Simulation summary

Within r2SCAN+D3(BJ), Ti3S4Te2 (P3m1) is found to have a ΔHf of -1.33 eV atom⁻¹.

Ta (Im-3m) (+1.12% shear strain between [001] and [110]) was studied in DFT-LDA, where its electronic DOS in a window of about ±0.2 eV centered on the Fermi energy equals 1.308 states/eV per atom, its avg. Fermi velocity vF equals 6.226 10⁵ m/s, its E(ε) − E(0) equals 0.552 meV per atom and its shear stress τ equals 0.919 GPa.